* the aqueous oxidation of the Ge-Si bond of Ge(SiH3)(OH)2-SiH3 (a cluster model of SiGe) by H2O2, 6 further explicit waters, etchant at 1 mol/L, multistep oxidation: ωB97M-V/SMD//B3LYP-D4 (remark: this method missed its lab check) electronic energy of the fourth transition state relative to the separated reactants (Ge-O forms, O-O breaks and 2 H transfers) 17.8 kJ/mol
* water-induced Si–O bond scission in aqueous SiF3-OSiH3 (a molecular model of SiO2), neat H₂O, associative path, 2 added explicit H₂O: ωB97M-V/SMD//B3LYP-D4 (remark: this method missed its lab check) TS4 electronic energy relative to infinitely separated reactants (Si-O bond scission) -26.4 kJ/mol, ΔE_elec of the product complex vs. separated reactants -34.5 kJ/mol